Calculated properties

GGA-PBEsol predicts that tetragonal Al2AsP (P-4m2) has an energy of mixing from AlP and AlAs in the F-43m structure of 6.868 meV/atom.
WC gives Al4AsP3 (P-43m) (remark: doubtful: it includes the strain energy of another functional's geometry) an energy of mixing from AlP and AlAs in the F-43m structure of 5.052 meV/atom.